First-principles data

Calculations on a free-standing (101) film of 8 cation layers cut from polar orthorhombic (Pca21) ZrO2 (polar axis c, at +1.5% biaxial strain, bare) with r2SCAN+rVV10 (remark: not checked against measurements; it may have no barrier to the lower form; only metastable) yield a mean cation Bader charge QB in cation layer 7 from the positively polarised surface of 2.66 e and a mean cation Bader charge QB in cation layer 8 from the positively polarised surface of 2.60 e. Calculations on a free-standing (011) slab of polar orthorhombic (Pca21) Hf0.5Zr0.5O2 with 8 cation layers (polar axis c, Hf and Zr in alternate planes, with 1 × (3 O replaced by 2 N) on each face per 37 Å² cell) with r2SCAN+rVV10 (remark: not checked against measurements) yield a mean cation Bader charge QB in cation layer 7 from the positively polarised surface of 2.57 e and a mean cation Bader charge QB in cation layer 8 from the positively polarised surface of 2.52 e. Calculations on a free-standing (011) slab of polar orthorhombic (Pca21) HfO2 with 16 cation layers (polar axis c, bare, faces named by its polarization as cut) with r2SCAN+rVV10 (remark: not checked against measurements; the film left that phase as it relaxed, and what it became depends on the search; the phase may yet survive in DFT; a lower form may have been missed) yield a mean cation Bader charge QB in cation layer 7 from the positively polarised surface of 2.65 e, a mean cation Bader charge QB in cation layer 8 from the positively polarised surface of 2.65 e, a mean cation Bader charge QB in cation layer 9 from the positively polarised surface of 2.65 e, a mean cation Bader charge QB in cation layer 10 from the positively polarised surface of 2.65 e, a mean cation Bader charge QB in cation layer 11 from the positively polarised surface of 2.65 e and a mean cation Bader charge QB in cation layer 12 from the positively polarised surface of 2.65 e.